| compound | system | theory | remark | estimated residual outward kinetic energy of F after escape, for a recoil energy of 7.563 eV [eV] | estimated residual outward kinetic energy of F after escape, for a recoil energy of 8.364 eV [eV] |
|---|---|---|---|---|---|
| p(2×2)-reconstructed Si(100) slab (initially adsorbate-free, tilted dimers) with F added at a surface density of 13.5 nm⁻² | recoil ejection of F from the surface, F recoil perpendicular to and away from the surface, outermost site, 1 F–Si surface bond, cell area 1.18 nm², 0 K | r²SCAN molecular dynamics | not checked against measurements | 0.21 | 1.29 |